Computed values

- Ga<sub>2</sub>Pt<sub>3</sub>Sb<sub>2</sub> (C2/m): PBE mean distance between the Pt site and its first-shell neighbors 2.847 angstrom